Computed values

HSEsol run on tetragonal SnTi2PbO6 (P4mm), biaxially strained by +1.5% in the (110) plane, cell otherwise fixed finished: calculated band gap = 2.02 eV
rSCAN run on tetragonal Al4CuAg (P4/mmm) finished: calculated band gap = 0.00 eV
r²SCAN+D3(BJ) run on tetragonal Au5HCl4 (I4/mmm) finished: calculated band gap = 0.22 eV
HSE06@PBE run on orthorhombic AlAuF4 (Cmmm) finished: calculated band gap = 1.79 eV
DFT-PBE run on zinc-blende ZnS (F-43m), (001) plane strained biaxially by -0.5% finished: calculated band gap = 2.15 eV [expt.: unstrained ZnS (β, F-43m): band gap = 3.6 eV (0 K)]
GW (G0W0 from PBEsol) run on zinc-blende gallium phosphide (F-43m) finished: calculated band gap = 2.06 eV [expt.: band gap = 2.24 eV (p-type)]
PBE0@PBE run on rhombohedral WSrBa2O6 (R-3) finished: calculated band gap = 5.49 eV
PBE+D3(BJ) run on tetragonal LiH2N (I-4) finished: calculated band gap = 3.57 eV